[PBEsol] Hf3NbCN2(010) surface (Imm2), 4.5 Å thick film: work function φ = 3.01 eV
[PET-MAD-S 1.6 (machine-learned potential)] MgCdZnSe3 (P63mc), neutral H interstitial, 36-atom cell, from the pure elements: energy of formation = 2.03 eV
[vdW-DF-cx] RhCu7 (Fm-3m), neutral Cu-on-Rh antisite, 32-atom cell: DOS within ~0.4 eV of E_F = 0.398 states/eV per atom
[HSE06] Gd3GaO (C222), substitutional cadmium on the gallium site, on 1 of 6 sublattice sites: total magnetic moment per cell = 0.249 μ_B, highest spin moment of any atom = 7.097 μ_B
[rev-vdW-DF2] CdHg5Se2Te4 (Cm), neutral Te-on-Hg antisite (site 3 of 5), 36-atom cell, from the pure elements (remark: doubtful: it includes the strain energy of another functional's geometry): energy of formation = 1.43 eV
[PBEsol] LaCoC (P21/c), (001) surface, 11.1 Å film: work function φ = 2.85 eV
[PBEsol] indium bismuthide (P-6m2), substitutional germanium on the indium site, on 1 of 18 sublattice sites (remark: doubtful): substitution energy = 0.46 eV
[PBEsol] Nb4Mo3Ru2(10-10) surface (P-3m1), 7.7 Å thick film: work function φ = 4.03 eV
[MACE-MPA-0 (machine-learned potential)] ordered ScTa0.5Nb0.5O4 (Immm): average volume per atom = 12.2 Å³/atom
[r2SCAN+rVV10] HfNbTi3C5 (R3m), neutral hydrogen interstitial defect, 40-atom simulation cell, with respect to the elemental phases: energy of formation = 0.85 eV
[r2SCAN] CdSn3Te4 (P4/mmm), (110) surface, 6.2 Å film: E_vac − E_CBM = 4.13 eV
[r2SCAN+rVV10] InCuGa2O4 (P-1), substitutional nitrogen on the oxygen site (site 2 of 4), on 1 of 16 sublattice sites: DOS within ~0.4 eV of E_F = 0.111 states/eV per atom
[r2SCAN] CsRbPdSe2 (Imm2): m_e* = 0.80 m0
[r2SCAN] TiTaO4(010) surface (P2/c), 5.6 Å thick film: highest spin moment of any atom = 0.699 μ_B
[PET-OMat-S (machine-learned potential)] K2NiF4-type K2CoF4 (I4/mmm), (001) surface, 19.6 Å film: surface energy γ = 0.19 J m-2
[optPBE-vdW] PbZnTe2, neutral lead vacancy in a sheet, cell size N_atoms = 36: work function φ = 5.60 eV
[HSE06] BaMgAgGa (R3m): computed VBM–CBM gap = 0.00 eV
[LDA] Nb6Ru7(10-11) surface (R-3m), 13.1 Å thick film: computed VBM–CBM gap = 0.00 eV
[r2SCAN] ordered Sr0.75Ca0.25O3 (C2): average volume per atom = 13.8 Å³/atom
[HSEsol] Ti3W2Zn(110) surface (P4/mmm), 4.5 Å thick film: work function φ = 4.62 eV
[HSE06] Li4IrO5 (I4/m), (001) surface, 7.8 Å film: computed VBM–CBM gap = 0.00 eV
[r2SCAN] ordered Zr0.25Ti0.75V2 (P3m1): lattice constant a = 5.105 Å, c = 8.047 Å
[r2SCAN] A15 Ti3Ir, substitutional magnesium on the iridium site, Mg doping level: 12.5%: DOS within ~0.4 eV of E_F = 1.266 states/eV per atom
[HSE06] strontium monofluorophosphate(001) surface (P21/c), 10.3 Å thick film: surface energy γ = 0.28 J m-2